Computed values

DFT-PBEsol predicts that CoRu (space group Pm, no. 6) (biaxial ε∥ = +1.5%, (001) plane) has a longest distance from Ru to its first shell of neighbours of 2.651 Å and a strain normal to the (001) plane of -0.729 %.